Simulation summary

isolated Na⁰–Ar⁰ atom pair, lowest electronic state found by scalar-relativistic r²SCAN → energy of the highest occupied orbital at an internuclear distance of 1.5 Å -2.72 eV, energy of the highest occupied orbital at an internuclear distance of 1.6 Å -2.69 eV, energy of the highest occupied orbital at an internuclear distance of 1.8 Å -2.66 eV, energy of the highest occupied orbital at an internuclear distance of 2 Å -2.66 eV, energy of the highest occupied orbital at an internuclear distance of 2.2 Å -2.69 eV, energy of the highest occupied orbital at an internuclear distance of 2.4 Å -2.73 eV
isolated N⁰–Au⁰ atom pair, lowest electronic state found by scalar-relativistic r²SCAN → energy of the highest occupied orbital at an internuclear distance of 0.2 Å -6.62 eV, energy of the highest occupied orbital at an internuclear distance of 0.25 Å -6.55 eV, energy of the highest occupied orbital at an internuclear distance of 0.3 Å -6.07 eV, energy of the highest occupied orbital at an internuclear distance of 0.35 Å -5.73 eV, energy of the highest occupied orbital at an internuclear distance of 0.4 Å -5.57 eV, energy of the highest occupied orbital at an internuclear distance of 0.45 Å -5.16 eV